* AlRu2Sc3 in P4/mmm, #123: HSE formation energy -0.75 eV per atom
* CdNaCsSe2 in I-4m2, #119: PET-OMat-S (machine-learned potential) formation energy -0.98 eV per atom
* CdAgRhH6 in F-43m: MS2 formation energy 0.10 eV per atom
* AlMoW4 in P4/mmm, #123: HSE formation energy 0.12 eV per atom